Computed values

Formula, Symmetry, experiment, Functional, Result
Cs4Au6S5, P31m, -, r²SCAN+rVV10, electron effective mass 0.72 mₑ
ScZr2Zn9, R-3m, -, r2SCAN, second-order elastic constant C11 177 GPa; second-order elastic constant C12 67.7 GPa; second-order elastic constant C13 69.9 GPa; second-order elastic constant C33 181 GPa; second-order elastic constant C44 61.7 GPa; second-order elastic constant C14 -1.9 GPa
cesium aluminum molybdenum oxide (CsAlMo₂O₈), P3̄m1, -, r²SCAN shifted to the HSE06 gap, direct absorption onset at α = 1 μm⁻¹ 5.59 eV; calculated excess of the optical onset over the energy gap 0.17 eV; direct absorption onset at α = 10 μm⁻¹ 5.70 eV; coefficient of direct absorption for 589 nm light 0.00 per μm; ideal solar conversion efficiency of a 0.5 micron thick PV cell without phonon-assisted absorption 0.0 %
lead selenide (PbSe₂), Pnnm, -, r²SCAN+rVV10, E_hull 107 meV per atom; cohesive energy per atom 3.17 eV/atom; density ρ 6.49 g/cc; ΔEf with SOC -0.275 eV/atom
CaZnOS, Pnma, "CaZnOS (hexagonal, P63mc): density = 3.66 g/cm³ (calculated from lattice parameters)", r2SCAN, E_hull 24 meV per atom; cohesive energy per atom 4.41 eV/atom; density ρ 3.62 g/cc
Zr-Ni-Zn compound ZrNi₆Zn₅, P2/m, -, r2SCAN, ΔEf -0.3 eV/atom
rubidium lithium thorium selenide (RbLiThSe₃), Cmcm, -, r²SCAN+rVV10, valence-band separation Ev1 − Ev2 0.00 eV
yttrium scandium tin oxide (Y₂Sc₂Sn₂O), I4/mmm, -, r2SCAN, average volume per atom 22 Å^3/atom
Y-Ir-Pt-Zn compound Y₃IrPt₂Zn₃, P6̄2m, -, r2SCAN, Y 4d projected DOS at the Fermi level (states/eV per Y atom) 0.81; Ir 5d projected DOS at the Fermi level (states/eV per Ir atom) 0.34; Pt 5d projected DOS at the Fermi level (states/eV per Pt atom) 0.14; Zn 3d projected DOS at the Fermi level (states/eV per Zn atom) 0.007
Sr-Ni-Pd-Al compound Sr₂NiPdAl₄, Amm2, -, r2SCAN, avg. Bader charge (Sr) 1.32 e; avg. Bader charge (Ni) -2.85 e; avg. Bader charge (Pd) -2.92 e; avg. Bader charge (Al) 0.78 e
Ba₃LaY₂Cu₆O₁₄, Fmm2, -, r2SCAN, total magnetic moment per atom 0.0 μB per atom
Y-Rh-Ga compound YRhGa₄, Pmma, -, r2SCAN, "CIE 1976 lightness 81; a* (CIELAB colour) 0.00; b* coordinate in CIELAB colour space 0.00; CIE 1976 a,b chroma 0.00"
calcium gold silicide (Ca₂Au₅Si), I4mm, -, r2SCAN, occupation n_5d per Au atom 9.7; Au 5d-band center vs. EF (occupied states) -4.89 eV; occupation n_3p per Si atom 3.3; Si 3p-band center vs. EF (occupied states) -4.23 eV
La-Pd-Ag-Zn compound La₂PdAgZn₄, Amm2, -, r2SCAN, bulk modulus B0 77 GPa
LiCu(SO₄)(OH), P2₁/m, -, r²SCAN+U, occupation n_2p per O atom 5.0; occupied O 2p band centre relative to the VBM -3.32 eV
Ba-Mg-In-Ga compound BaMg₂In₄Ga, R3̄m, -, r2SCAN, imaginary part of the interband dielectric function at 3 eV 11; imaginary part of the interband dielectric function at 5 eV 2.2